According to transition-state theory on PBEsol with r2SCAN+rVV10's prefactor, a single Cu adatom on the Mo(110) surface whose outermost layer is one-quarter Pt (remark: not checked against measurements; the added element's arrangement is assumed) has a jump rate per path along the easiest diffusion direction at 25 °C of 88000 s⁻¹, a jump rate per path along the easiest diffusion direction at 100 °C of 2.8e+06 s⁻¹, a jump rate per path along the easiest diffusion direction at 250 °C of 1.5e+08 s⁻¹ and a jump rate per path along the easiest diffusion direction at 400 °C of 1.3e+09 s⁻¹.
At the transition-state theory on RPBE with r2SCAN+rVV10's prefactor level, a single Cu adatom on one layer of pseudomorphic Cu on Ru(0001) (remark: not checked against measurements; the added element's arrangement is assumed; only a scale, as the barrier is under 3 kT) shows a jump rate per path along the easiest diffusion direction at 100 °C of 1.8e+11 s⁻¹, a jump rate per path along the easiest diffusion direction at 250 °C of 3.8e+11 s⁻¹ and a jump rate per path along the easiest diffusion direction at 400 °C of 5.6e+11 s⁻¹.
At the transition-state theory on r2SCAN+rVV10 level, a single Cu adatom on Cu(111) with 25% of the surface-layer atoms replaced by Pd (remark: not checked against measurements; the added element's arrangement is assumed) shows a jump rate per path along the easiest diffusion direction at 25 °C of 1.4e+09 s⁻¹, a jump rate per path along the easiest diffusion direction at 100 °C of 6e+09 s⁻¹, a jump rate per path along the easiest diffusion direction at 250 °C of 3.1e+10 s⁻¹ and a jump rate per path along the easiest diffusion direction at 400 °C of 7.8e+10 s⁻¹.
According to transition-state theory on RPBE, an individual ruthenium adatom on a two-monolayer pseudomorphic nickel film on Co(0001) (remark: not checked against measurements; the added element's arrangement is assumed) has a jump rate per path along the easiest diffusion direction at 25 °C of 8.6e+10 s⁻¹.
According to transition-state theory on r2SCAN+rVV10, a single Ru adatom on W(110) covered by one pseudomorphic Pt layer (remark: not checked against measurements; the added element's arrangement is assumed) has a jump rate per path along the easiest diffusion direction at 25 °C of 2600 s⁻¹, a jump rate per path along the easiest diffusion direction at 100 °C of 170000 s⁻¹, a jump rate per path along the easiest diffusion direction at 250 °C of 1.9e+07 s⁻¹ and a jump rate per path along the easiest diffusion direction at 400 °C of 2.6e+08 s⁻¹.